First-principles data

Formula & Symmetry & System & Method & Remark & Result \\
\hline
Si2CN4 & Aea2 & Pb on C's site & HSE06 & a charge may not be stable; the carriers may be the host's own; a further charge may be stable & lowest value of q among the stable charge states -3 e \\
aqueous oxidation of the Si-Si bond of Si(OH)3-SiH2PH2 (a cluster model of phosphorus-doped silicon) by HO2⁻ & - & 3 further explicit waters, etchant at 1 mol/L, multistep oxidation & r²SCAN-D4/SMD//B3LYP-D4 & this method missed its lab check; the change with temperature is unreliable & log10 of the Eyring rate constant per bond (s⁻¹) at 80 °C and 1 M etchant 6.7 \\
tetragonal SrTiO3 & I4/mcm, #140 & Mo_Ti center, charge +1, spin 1/2, about C1 symmetry, nucleus: Mo with 6 O at 1.86 to 2.02 Å, part of the defect and with the most spin & DD-PBE0 on HSE06 geometries & transition-metal guests' couplings missed their lab check; some of the distortion may be the host's own; the orbital term is left out, and may be large & a_iso for molybdenum-95 80.2 MHz; anisotropic ⁹⁵Mo hyperfine constant b (A∥ = a + 2b) 30.1 MHz \\
adsorbed H2O on a molybdenum (321) surface already covered with 1.2 ethylbenzene molecules per square nanometer & - & 1.67 nm² cell, PhEt: ethylbenzene & RPBE//rev-vdW-DF2 & the same calculation in rev-vdW-DF2 missed its lab check on clean surfaces & adsorption energy (negative values indicate binding) -0.36 eV \\
a-InGaZnO (In:Ga:Zn = 10:1:1) & - & O atom (bonded to 3 In; 3.32 Å from the defect) at an O vacancy (charge +2; the missing O was bonded to 2 In and 2 Zn; nearest metals Zn at 2.2 Å, In at 2.3 Å, In at 2.5 Å, Zn at 2.5 Å and In at 3.4 Å) & LAK on r²SCAN geometries & such values missed their lab check; a learned potential made the glass & ¹⁷O quadrupole coupling constant (C_Q) 4.35 MHz \\
amorphous GaZnO_x (Ga/Zn = 2/1) & - & O atom (bonded to 3 Ga and 1 Zn; 3.75 Å from the defect) at interstitial H (charge -1; as a hydroxyl; nearest metals Ga at 2.5 Å, Zn at 2.5 Å, Zn at 2.5 Å, Zn at 2.6 Å and Ga at 2.7 Å) & r2SCAN & such values missed their lab check; a learned potential made the glass; metals trap two of the electrons; includes a lasting rearrangement of the glass & ¹⁷O quadrupole coupling constant (C_Q) -2.42 MHz; EFG asymmetry parameter η 0.82 \\
TS1 of aqueous Si-N scission by H2F3⁻ (silicon nitride modeled as the cluster Si(NHSiH3)(OH)2-NHSiH3) & - & 3 further explicit waters, etchant at 1 mol/L, associative path; at this point: Si-F forms and H transfer & ωB97M-V/SMD//B3LYP-D4 & - & Wiberg bond index of the Si–N bond to the leaving group 0.50; central Si atomic charge (IAO) 1.83 e; IAO partial charge of the leaving nitrogen atom -0.96 e; WBI(Si–F, forming) 0.13 \\
NaCl-type MgO supercell (16 f.u.) with 2 Al and 2 Li substituting for Mg & - & lowest arrangement found, stress-free, space group P4/mmm & r²SCAN+rVV10 & not checked against measurements & largest O displacement magnitude u_max from ideal positions 0.17 Å \\
diamond (C) & - & Cl_C center, net spin 2 μB at charge -1 and 1 μB at charge -2 & r2SCAN & one charge would lose its carrier to a band; this method missed its lab check & (1-/2-) level relative to the valence band maximum 4.62 eV; (1-/2-) level's depth below the conduction band minimum -0.27 eV \\
clean GaAs(110) surface & - & etch step (*AsH)(*F)GaF2 → the surface without it + GaF3(g) (GaF3 leaving; once the site has reacted with 3 HF), 1.35 nm² cell & r²SCAN+rVV10 & it's only for a move to another site; the saddle may be that of another motion & ΔE_ZPE‡ -0.03 eV \\
gas-phase ion-pair formation e⁻ + Cr(C2Me2)(CO)4 → Cr(CO)4⁻ + MeC≡CMe⁺ + e⁻ & - & C2Me2: 2-butyne & ωB97M-V//ωB97X-D3(BJ) & not checked against measurements & thermochemical onset at 0 K 9.64 eV \\
MgZnSe2 & P-4m2 & C on Mg's site, an ordered alloy & DD-RSH-CAM & - & (2+/1+) level relative to the valence band maximum 1.53 eV; (2+/1+) level's depth below the conduction band minimum 2.22 eV; (1+/1-) level relative to the valence band maximum 2.27 eV; (1+/1-) level's depth below the conduction band minimum 1.48 eV; (1-/2-) level relative to the valence band maximum 3.02 eV; (1-/2-) level's depth below the conduction band minimum 0.73 eV \\
bare Au(111) & - & ordered monolayer of the alkyne C14H26 (R-C≡CH → RCC* + ½ H2, R = dodecyl), 5.49 molecules per nm², 2 per cell & rev-vdW-DF2 & not checked against measurements; without the herringbone reconstruction & per-molecule reaction energy ΔEr (from the uncoated surface and gaseous reactant, ΔEr < 0 favorable) -0.76 eV; SAM formation energy per area vs the unfunctionalized surface and gas-phase precursor (favorable when negative) -4.2 eV/nm²; substrate work function before coating 5.47 eV \\
hydroxylated rutile SnO2(110), with 4.7 terminal OH and 4.7 bridging OH per nm² & - & ordered monolayer of the aminosilane C8H21NSi (O-H* + R-SiMe2(NMe2) → O-SiMe2R* + HNMe2, R = butyl), 3.11 molecules per nm², 2 per cell & optB88-vdW on rev-vdW-DF2 geometries & this kind of calculation missed its lab check; sensitive to the slab's thickness; such changes were mostly too negative & change in work function after coating, taken as the vacuum-level step with band bending neglected -0.41 eV \\
clean AlN(11-20) surface & - & reaction B(C2H5)3(g) → B(C2H5)2* + C2H5* (dissociative adsorption; B(C2H5)2 goes to the N atom and C2H5 to the Al atom) at two bonded surface atoms (bare Al and bare N), 1.07 nm² cell & HSE06-D3(BJ)//r²SCAN+rVV10 & not checked against measurements & energy change on reactant adsorption (adsorbed minus separated) -2.50 eV; energy of reaction from isolated reactants to product -2.36 eV \\
the transition state for diffusion of N into the Si-terminated MnP-type RhSi(011) surface & - & axes b < a < c, the most weakly bound atom of an adsorbed layer of 5.1 N atoms/nm² (4 per cell), with the others left on the surface, between its most stable site on the surface and that up to 2.15 Å deep & rev-vdW-DF2 & the saddle leads to a state with another adatom moved & magnitude of the largest host-atom displacement from all N in the simulation cell 2.14 Å; substrate deformation energy per supercell caused by all its N atoms 5.31 eV \\